Computed values

ordered Sn0.5Ge1.5SiP4 (space group Pm) by MACE-MPA-0 (machine-learned potential) -> atomic volume 22 A^3/atom
In3Al2As3Bi2 (space group R3m) by PBE+D3(BJ) -> heat of formation -0.1 eV per atom
cubic perovskite SrZrO3, +1% biaxial strain in the (111) plane by PBEsol -> effective mass of electrons 0.49 m0
ordered AgTa0.5Nb0.5O3 (space group R-3) by PBE (remark: doubtful) -> harmonic mean of the directional hole effective masses 1.712 m0